First-principles data

| Crystal | Space group | System | Functional | Remark | Result |
|---|---|---|---|---|---|
| indium tin antimonide (InSn2Sb3) | I4/mmm | Se_{Sb} (next to 1 In and 5 Sn), 1/15 substitution | LDA | doubtful: it includes the strain energy of another functional's geometry | substitution energy -0.81 eV |
| Mg2InAsN4 | Pmn21 | - | SCAN0 | - | theoretical VBM–CBM gap 3.96 eV |